Calculations on the gas-phase DI process e⁻ + RhCl(PF3) → 2e⁻ + RhCl⁺ + PF3 with PBE0-D3(BJ)//ωB97X-D3(BJ) (remark: not checked against measurements; a ground state's spin is unsure) yield a 0 K thermochemical threshold energy of 10.81 eV.

With r2SCAN-D4//ωB97X-D3(BJ), we obtain for the gas-phase dissociative electron attachment e⁻ + Ru(Me-amd)2 → Ru(Me-amd) + Me-amd⁻ (Me-amd: N,N'-dimethylacetamidinato) (remark: not checked against measurements; a ground state's spin is unsure) a 0 K thermochemical threshold energy of 2.93 eV.

With PBE0-D3(BJ)//ωB97X-D3(BJ), we obtain for the gas-phase ion-pair formation e⁻ + GeCl3(OEt) → GeCl2(OEt)⁺ + Cl⁻ + e⁻ (remark: not checked against measurements) a 0 K thermochemical threshold energy of 8.23 eV.

Calculations on the gas-phase dissociative ionization e⁻ + BH2(NEtMe) → BH2 + NEtMe⁺ (rearranged) + 2 e⁻ with PBE0-D3(BJ)//ωB97X-D3(BJ) (remark: not checked against measurements) yield a 0 K thermochemical threshold energy of 10.75 eV.

Calculations on the gas-phase dissociative electron attachment e⁻ + CBr → C + Br⁻ with B2GP-PLYP-D3(BJ)//ωB97X-D3(BJ) (remark: not checked against measurements) yield a 0 K thermochemical threshold energy of 0.04 eV.

With r2SCAN-D4//ωB97X-D3(BJ), we obtain for the gas-phase dissociative ionization e⁻ + Ru(chd)(CO) → Ru(CO) + chd⁺ + 2 e⁻ (chd: 1,3-cyclohexadiene) (remark: not checked against measurements) a 0 K thermochemical threshold energy of 10.43 eV.

Calculations on the gas-phase dissociative ionization e⁻ + ZnMe(tBu) → Zn(tBu)⁺ + CH3 + 2 e⁻ with ωB97M-V//ωB97X-D3(BJ) (remark: not checked against measurements) yield a 0 K thermochemical threshold energy of 9.59 eV.

With CCSD(T)//ωB97X-D3(BJ), we obtain for the ionizing collision of an electron with a free WF3Cl molecule producing WF2Cl + F⁺ + 2e (remark: not checked against measurements; a ground state's spin is unsure) a 0 K thermochemical threshold energy of 22.47 eV.

Calculations on the reaction IrS3(g) + e⁻ → IrS2⁺(g, rearranged) + S⁻(g) + e⁻ with B2GP-PLYP-D3(BJ)//ωB97X-D3(BJ) (remark: not checked against measurements; a ground state's spin is unsure) yield a 0 K thermochemical threshold energy of 11.12 eV.

Calculations on the IrOCl⁻ + Cl dissociation channel of electron attachment to an isolated IrOCl2 molecule with r2SCAN-D4//ωB97X-D3(BJ) (remark: not checked against measurements; a ground state's spin is unsure) yield a 0 K thermochemical threshold energy of 0.69 eV.

With PBE0-D3(BJ)//ωB97X-D3(BJ), we obtain for the gas-phase dissociative electron attachment e⁻ + TiMeCl3 → TiCl3⁻ + CH3 (remark: not checked against measurements) a 0 K thermochemical threshold energy of 0.13 eV.

With r2SCAN-D4//ωB97X-D3(BJ), we obtain for the gas-phase dissociative ionization e⁻ + Ir(EtCp)(C2H4) → Ir(EtCp) + C2H4⁺ + 2 e⁻ (remark: not checked against measurements) a 0 K thermochemical threshold energy of 13.21 eV.